pristine tungsten (110) substrate, surface W atom (bonded to 10 W, and to O of the adsorbate; 0.1 Å above the adsorbate-free surface's top heavy atom; one of 3 alike) beside intact adsorbed acetic acid, coverage 0.88 × 10¹⁴ cm⁻² by r2SCAN on r2SCAN+rVV10 geometries (remark: at best metastable, as a reacted form is lower) -> ground-state Bader charge of W 0.25 e, Bader charge on W in the core-hole state, including the charge of the hole -0.31 e, spread of the W 4f7/2 initial-state shifts across like atoms (highest minus lowest) 0.05 eV